When Nb2CoBa3O9 (P-3m1, no. 164) is calculated with r²SCAN, the calculated band gap is 1.2 eV.